DFT results

r2SCAN+rVV10 run on CoCp(CO)2 adsorbed on amorphous SiO2 with 4.1 OH per nm², molecular adsorption, coverage 0.69 nm⁻² (remark: one small patch, and a learned potential made the glass; the surface is metastable, as it has a lower form) finished: minimum H-bond length, surface O-H···O (H···acceptor distance) = 2.02 angstrom, largest change in Co–C bond distance upon adsorption = 0.052 angstrom, largest C-C bond length change, adsorbed minus free molecule = 0.036 angstrom
r2SCAN+rVV10 run on SO2 adsorbed on the hydroxylated anatase TiO2 (001) surface (4.7 terminal OH nm⁻²), molecular adsorption, coverage 0.78 nm⁻² (remark: the real surface's reconstruction is left out) finished: minimum H-bond length, surface O-H···O (H···acceptor distance) = 1.96 angstrom, largest change in S–O bond distance upon adsorption = 0.007 angstrom
r2SCAN+rVV10 run on H2Se on OH/H-terminated Si(100)-(2×1), one of each per dimer, with the OH groups all on one side of the dimer row, molecular adsorption, coverage 0.85 nm⁻² finished: O-H(surf)···Se hydrogen bond length (shortest, H···Se) = 2.41 angstrom, largest change in Se–H bond distance upon adsorption = 0.014 angstrom
r2SCAN+rVV10 run on SiMe3(NHSiMe3) adsorbed on amorphous Al2O3 with 7.2 OH per nm², coverage 0.45 per nm², intact (remark: one small patch, and a learned potential made the glass; the surface is metastable, as it has a lower form) finished: O-H(surf)···N hydrogen bond length (shortest, H···N) = 1.91 angstrom, largest change in Si–N bond distance upon adsorption = 0.032 angstrom